Simulation summary

RuAl(110) on top of V-terminated 211 MAX-type V2AlC(0001)
functional: r2SCAN+rVV10
remark: this method failed its lab check
work of separation: 5.27 J/m²
work of adhesion (at most twice the metal's surface energy): 5.27 J/m²
contact angle: 18 degrees

Tl(0001) on top of CuAl2-type Ni2B(112)
functional: r2SCAN+rVV10
work of separation: 1.94 J/m²
work of adhesion (at most twice the metal's surface energy): 0.94 J/m²
contact angle: 0 degrees
spacing: 1.82 Å

NbAs2(001)/HfGeTe4(010) interface
functional: r2SCAN+rVV10
remark: this method failed a lab check: work of separation
work of separation: 1.20 J/m²

SrSn(010)/rhombohedral InSe(0001) interface
functional: r2SCAN+rVV10
remark: this method failed a lab check: work of separation
work of separation: 0.61 J/m²

Fd-3m YRh2(111) on Pnma Fe3C(010)
functional: r2SCAN+rVV10
work of separation: 3.87 J/m²
shortest distance across: 2.51 Å
contact potential: -0.75 eV

PbS(100)/cubic CdSe(110) interface
functional: r2SCAN+rVV10
work of separation: 0.51 J/m²
shortest distance across: 2.62 Å
interface dipole: -1.12 eV

P-3m1 TiTe2(0001) on R-3c CaCO3(0001)
functional: r2SCAN+rVV10
remark: this method failed a lab check: work of separation
work of separation: 0.22 J/m²

MgSe2(110)/YOF(0001) interface
functional: r2SCAN+rVV10
work of separation: 0.59 J/m²
shortest distance across: 1.85 Å
interface dipole: 1.14 eV

I4/mcm Ta2Si(211) on Fm-3m TaN(100)
functional: r2SCAN+rVV10
work of separation: 3.18 J/m²
shortest distance across: 2.27 Å
contact potential: 1.34 eV

Ba2PbO4(001)/K2SnCl6(100) interface
functional: r2SCAN+rVV10
work of separation: 0.33 J/m²
shortest distance across: 2.51 Å
interface dipole: 0.31 eV

CaHCl (2L)
functional: r2SCAN+rVV10
work of separation: 0.403 J/m²
shear stiffness: 72.1 GPa/nm
gap between the layers' outermost nuclei: 2.167 Å

Mo2C(010)/YSi(010) interface
functional: r2SCAN+rVV10
work of separation: 2.72 J/m²
shortest distance across: 2.27 Å
contact potential: 1.75 eV

TiTe5 (2L)
functional: r2SCAN+rVV10
remark: this method failed a lab check: work of separation
work of separation: 0.269 J/m²

MnAs(10-10)/ThRh3(100) interface
functional: r2SCAN+rVV10
work of separation: 3.24 J/m²
shortest distance across: 2.31 Å
contact potential: 0.05 eV

Fm-3m NaCl(100) on I-42m Cu2CdSnS4(001)
functional: r2SCAN+rVV10
work of separation: 0.36 J/m²
shortest distance across: 2.79 Å
interface dipole: -0.67 eV

Ti5Si3(0001)/YOF(0001) interface
functional: r2SCAN+rVV10
remark: this method failed a lab check: work of separation
work of separation: 0.77 J/m²

Co(0001) on top of rhombohedral perovskite-type LaAlO3(10−14)
functional: r2SCAN+rVV10
remark: this method failed a lab check: a work of adhesion's change between two substrates
work of separation: 1.42 J/m²
work of adhesion (at most twice the metal's surface energy): 1.42 J/m²
contact angle: 116 degrees

P-4m2 AlGaAs2(100) [zincblende (110)] on P63/m Si3N4(10-10)
functional: r2SCAN+rVV10
work of separation: 2.00 J/m²
shortest distance across: 1.82 Å
interface dipole: -1.31 eV

InP(100)/RuS2(100) interface
functional: r2SCAN+rVV10
work of separation: 1.38 J/m²
shortest distance across: 2.58 Å
interface dipole: -0.50 eV

SrTiO3(100)/Cs2S(001) interface
functional: r2SCAN+rVV10
work of separation: 0.56 J/m²
shortest distance across: 2.37 Å
interface dipole: 1.61 eV

Zr3Al3C5(0001)/Bi2Te2Se(0001) interface
functional: r2SCAN+rVV10
remark: this method failed a lab check: work of separation
work of separation: 1.21 J/m²

B6P(01-12)/MgB7(001) interface
functional: r2SCAN+rVV10
work of separation: 3.92 J/m²
shortest distance across: 1.71 Å
interface dipole: 0.01 eV

SrSe(100)/TaON(100) interface
functional: r2SCAN+rVV10
work of separation: 0.61 J/m²
shortest distance across: 2.44 Å
interface dipole: -1.25 eV

Ta(110) on top of molybdenum disilicide-type WSi2(101)
functional: r2SCAN+rVV10
remark: this method failed its lab check
work of separation: 4.32 J/m²
work of adhesion (at most twice the metal's surface energy): 4.32 J/m²
contact angle: 59 degrees